formula, system, functional, remark, result
"TiO2:Be,Ta (rutile, 1 Be_Ti + 2 Ta_Ti in 16 f.u.)", "lowest arrangement found, stress-free, space group Cm, the ideal rutile cell's axes a ≤ b, single domain at 0 K and fixed strain", PBEsol, "the same calculation in r2SCAN+rVV10 missed its lab check; the rutile cell is partly reconstructed; the rutile cell can't hold a distortion that may lower it; the cell is polar, so this may be a frozen ferroelectric's response; undoped rutile TiO2 comes out much too soft", mean zero-frequency dielectric permittivity ε(0) 178; static dielectric constant ε0 in the a direction 112; static permittivity in the b direction 135; zero-frequency relative permittivity for E ∥ c 288
5-layer stack of BN in Ab Bc Cb Bc Ca stacking, "sites lettered from the bottom, anions in capitals", LDA, not checked against measurements, perpendicular separation of neighbouring atomic planes across the gap between layers 1 and 2 from the bottom 3.229 Å; perpendicular separation of neighbouring atomic planes across the gap between layers 2 and 3 from the bottom 3.254 Å; perpendicular separation of neighbouring atomic planes across the gap between layers 3 and 4 from the bottom 3.248 Å; perpendicular separation of neighbouring atomic planes across the gap between layers 4 and 5 from the bottom 3.224 Å
ZnO, "Cu-vacancy pair (Cu_Zn–v_O), in its lowest form at each charge", HSE06, not checked against measurements, "relaxation volume of the defect with charge +2, electron chemical potential at the VBM 13.4 Å³; relaxation volume in charge state +2 with the Fermi level at the conduction band minimum 18.6 Å³; strain derivative of the defect formation energy, dE_f/dε, for biaxial tension in the (001) plane, q = +2, EF at the VBM -210 meV/%; lowest slope of formation energy vs. tensile strain among defect orientations, uniaxial stress along [100], charge +2, Fermi level at the valence band maximum -71 meV/%; strain coefficient of the formation energy (tension positive) for uniaxial loading along [100] with free lateral relaxation, most positive over orientations, charge +2, Fermi level at EV -53 meV/%"
transfer of the cyclopentadienyl ring from adsorbed CpAl(CH3CH(CH2)CH3)2 to the Al/Rh-terminated RhAl(110) surface to leave adsorbed Al(CH3CH(CH2)CH3)2, -, optB88-vdW//rev-vdW-DF2, this method puts whole depositions too far uphill, energy of reaction with all species adsorbed separately -0.37 eV